| crystal | symmetry | system | method | lowest zone-centre optic mode frequency (negative when imaginary) [cm^-1] |
|---|---|---|---|---|
| Al<sub>4</sub>As<sub>2</sub>PSb | Pm | -3% equibiaxial strain in (001), other strain components zero | PET-OMat-S (machine-learned potential) | 42.56 |
| 1T-HfS2 | P-3m1 | -1% biaxial strain in the (0001) plane | PBE+D3(BJ) | 158.1 |
| Ba<sub>3</sub>Hf<sub>2</sub>O<sub>9</sub>Sn | P-3m1 | - | MACE-MPA-0 (machine-learned potential) | 87.63 |
| ordered Si<sub>0.5</sub>Ge<sub>0.5</sub> | P3m1 | under biaxial strain of +1% in the (0001) plane | MACE-MPA-0 (machine-learned potential) | 63.15 |
| TiRuIrAl | P4mm | +3.6% biaxial strain in the (110) plane, other dimensions held | MACE-MPA-0 (machine-learned potential) | 99.77 |
| ordered Sn<sub>0.5</sub>Ge<sub>0.5</sub>O<sub>2</sub> | Cmmm | uniaxial [001] strain of +3% | DFT (PBE) | 67.53 |
| Co<sub>2</sub>Cu | I4/mcm | - | PET-OMat-S (machine-learned potential) | -43.31 |
| BaAg2O2 | I41/amd | - | MACE-MPA-0 (machine-learned potential) | -50.57 |
| LaO<sub>6</sub>Ru<sub>2</sub>Sc | R3 | - | MACE-MPA-0 (machine-learned potential) | 100.2 |
| Pb<sub>3</sub>S<sub>2</sub>Se<sub>2</sub>Zn | Cm | - | MACE-MPA-0 (machine-learned potential) | 20.97 |
| Ba<sub>2</sub>N<sub>2</sub>Zn | I4/mmm | under biaxial strain of -1% in the (100) plane | MACE-MPA-0 (machine-learned potential) | 72.45 |
| Hg₃SSeTe | Imm2 | - | PET-OMAD-S (machine-learned potential) | 11.32 |
| ordered Sc<sub>0.75</sub>In<sub>0.25</sub>N | P4/mmm | - | PW91 | 122.4 |
| wurtzite CdSe | P6<sub>3</sub>mc | uniaxial [0001] strain of +2%, laterally clamped | rev-vdW-DF2 | 40.03 |
| CuPt-ordered InGaSb2 | R3m | - | DFT (PBEsol) | 35.00 |
| AsGa<sub>2</sub>In<sub>3</sub>N<sub>6</sub> | P3m1 | - | GFN1-xTB (tight binding) | 37.28 |